HSE06 with spin-orbit coupling predicts that rhombohedral BiTlTe₂ (space group R3̄m) has a SOC-included electronic gap at the HSE06 level of 0.05 eV and an E_inv (HSE06, negative for inverted bands) of -0.26 eV.
HSE06 with spin-orbit coupling gives trigonal BiSnHgSr₂Li (space group P3m1) a SOC-included electronic gap at the HSE06 level of 0.00 eV.
HSE06 with spin-orbit coupling gives hexagonal AgSrSb (space group P6₃/mmc) a SOC-included electronic gap at the HSE06 level of 0.24 eV and an E_inv (HSE06, negative for inverted bands) of 0.78 eV.
HSE06 with spin-orbit coupling predicts that trigonal Bi₄As₂Se₃ (space group P3̄m1) has a SOC-included electronic gap at the HSE06 level of 0.08 eV and an E_inv (HSE06, negative for inverted bands) of -0.33 eV.
HSE06 with spin-orbit coupling gives hexagonal GaZnAsPo (space group P6₃mc) a SOC-included electronic gap at the HSE06 level of 0.00 eV.
HSE06 with spin-orbit coupling predicts that trigonal HgMgNaSbTe (space group P3m1) has a SOC-included electronic gap at the HSE06 level of 0.00 eV and an E_inv (HSE06, negative for inverted bands) of -0.09 eV.
HSE06 with spin-orbit coupling gives SrCaAu2As2 (space group P-3m1) a SOC-included electronic gap at the HSE06 level of 0.00 eV and an E_inv (HSE06, negative for inverted bands) of -0.72 eV.
HSE06 with spin-orbit coupling gives monoclinic Sn₂Pb₂SrBa (space group P2/m) a SOC-included electronic gap at the HSE06 level of 0.00 eV and an E_inv (HSE06, negative for inverted bands) of -1.72 eV.
HSE06 with spin-orbit coupling predicts that WSi (space group P-6m2) has a SOC-included electronic gap at the HSE06 level of 0.00 eV.
HSE06 with spin-orbit coupling gives ZnSnSb2 (space group Pmma) a SOC-included electronic gap at the HSE06 level of 0.00 eV and an E_inv (HSE06, negative for inverted bands) of -0.48 eV.
HSE06 with spin-orbit coupling predicts that rhombohedral Sb₄Te₃ (space group R3̄m) has a SOC-included electronic gap at the HSE06 level of 0.00 eV and an E_inv (HSE06, negative for inverted bands) of -0.19 eV.
HSE06 with spin-orbit coupling gives rhombohedral Sb₂Po₂Se (space group R3̄m) a SOC-included electronic gap at the HSE06 level of 0.00 eV and an E_inv (HSE06, negative for inverted bands) of -0.85 eV.
HSE06 with spin-orbit coupling predicts that trigonal Sb₄Si₂Te₃ (space group P3̄m1) has a SOC-included electronic gap at the HSE06 level of 0.06 eV and an E_inv (HSE06, negative for inverted bands) of 0.06 eV.
HSE06 with spin-orbit coupling gives monoclinic Pt₂Zr₂GeSi (space group P2₁/m) a SOC-included electronic gap at the HSE06 level of 0.00 eV.
HSE06 with spin-orbit coupling predicts that TaSiAs (space group P4/nmm) has a SOC-included electronic gap at the HSE06 level of 0.00 eV.